wurtzite aluminum nitride, P = 1.5 GPa / DFT (PBEsol) / softest optical mode frequency at q = 0 (negative if unstable) 235.5 cm⁻¹ / lattice thermal conductivity at room temperature, averaged over x, y and z 328.3 W/(m·K) / lattice contribution to the thermal conductivity normal to the c axis at room temperature 340.6 W/(m·K) / lattice contribution to the c-axis thermal conductivity at room temperature 303.6 W/(m·K) / mean phonon thermal conductivity κ_ph at room temperature, excluding phonon-isotope scattering 328.7 W/(m·K) [lab value: AlN (P63mc) at ambient pressure: thermal conductivity = 180 W/(m K) (ceramic, sintered), thermal conductivity = 180 W/(m K) (substrate ceramic); AlN (wurtzite, P63mc) at ambient pressure: thermal conductivity = 260 W/(m K)]